Calculated properties

Compound, System, Functional, ¹⁴N Fermi contact hyperfine constant [MHz], Nitrogen-14 anisotropic hyperfine parameter (A∥ − a)/2 [MHz], e²Qq/h (¹⁴N) [MHz], Atomic spin population (Voronoi partitioning) [electrons]
beta-Si3N4, "interstitial titanium atom (Ti_i), charge +1, spin 3/2, about S6 symmetry, nucleus: N with 3 Si at 1.71 to 1.73 Å, 4.46 Å from the atom with the most spin, mean of 6 alike", PBEsol on HSE06 geometries, 0.60, 0.10, -2.21, 0.003